At the r²SCAN level, a Zn dopant on a Cu site (site 2 of 3) in Pd4AuCu3 [P4/mmm, no. 123] (1 in 12) shows a ΔE_sub of -1.16 eV.

According to HSE, Sc substituting for Ti in Mg2TiPd9 [P4/mmm] (1 in 4) has a DOS near E_F (about ±0.4 eV) of 0.592 states/eV per atom.

According to PET-OMat-S (machine-learned potential), Y2Se2Te [Immm, no. 71] has a bulk modulus K of 40 GPa.

At the TPSS level, a Se dopant on an I site in Cs2ScTlI6 [R-3, no. 148] (1 in 18) shows a calculated max. energy gap near E_F of 1.400 eV and a calculated HOMO-LUMO energy gap ΔE_HL of 0.428 eV.

According to rev-vdW-DF2, the (100) facet of WRhPtNi [I-4m2, no. 119] (3.8 Å film) (remark: doubtful: it includes the strain energy of another functional's geometry) has a surface energy γ of 2.83 J m-2.

At the r²SCAN level, a neutral In self-interstitial in BaAu2In [R-3m, no. 166] (32-atom cell, from the pure elements) shows a defect formation enthalpy ΔH_f of 0.56 eV.

At the r²SCAN level, a neutral Sb vacancy (site 1 of 4) in a sheet of Sb4Se3Te3 (20-atom cell, from the pure elements) shows a defect formation enthalpy ΔH_f of 1.92 eV.

According to r2SCAN+rVV10, La3FeGa3Ge2 [P31m, no. 157] has a DOS near E_F (about ±0.4 eV) of 0.455 states/eV per atom.

At the DFT-LDA level, a neutral Au interstitial in YAu2Ga2 [I4/mmm] (25-atom cell, from the pure elements) (remark: doubtful: it includes the strain energy of another functional's geometry) shows a defect formation enthalpy ΔH_f of 0.50 eV.

According to GGA-PBEsol, the (110) facet of Hf4VN4 [I4/m, no. 87] (14.6 Å film) has a surface energy γ of 2.98 J m-2.

At the r²SCAN level, the (110) facet of Pd5Au4Bi [P4/mmm, no. 123] (4.7 Å film) shows a work function φ of 4.96 eV.

According to GGA-PBEsol, Mg2AsSb3 [Cmc2_1, no. 36] has a cell volume per atom of 32.0 Å^3/atom.